Formula  Symmetry  System  Functional  Result
Be2Zn5Hg3Te10  Pm  -  WC  hole conductivity effective mass (directional harmonic mean) 0.138 m0
Co₉Ta₂W  P4/mmm, #123  -  DFT-PBEsol  near-Fermi-level density of states (DOS, window half-width ≈ 0.4 eV) 0.941 states/eV per atom
Sn2PtS4Se2  -  neutral Sn vacancy (next to 3 S and 3 Se) in a sheet, 27-atom cell, from the pure elements  DFT-PBEsol  energy of formation 2.96 eV
CoCr₃  Pm-3n, #223  neutral cobalt-site vacancy, supercell of 32 atoms  SOGGA11  near-Fermi-level density of states (DOS, window half-width ≈ 0.4 eV) 1.452 states/eV per atom; spin polarisation of the electronic states near the Fermi level 0.49 %; net spin magnetic moment per cell 6.111 μB; maximum site-projected spin moment 0.448 μB
Pt2CuAl  Pmmm  Ag substituting for Cu, 1 in 8  r2SCAN+rVV10  substitution energy 0.77 eV
Mg₂NbO₆Sc  R3, #146  sulfur dopant on an oxygen site (site 1 of 2), sublattice concentration 1/24  SevenNet-l3i5 (machine-learned potential)  substitution energy 4.12 eV
BaIn₆Zn  P4/mmm, #123  neutral barium-site vacancy, supercell of 32 atoms  DFT-r2SCAN  near-Fermi-level density of states (DOS, window half-width ≈ 0.4 eV) 0.303 states/eV per atom
La₃N₂S(11-20)  P-3m1, #164  film thickness 7.6 Å  r2SCAN+SOC  WF 2.64 eV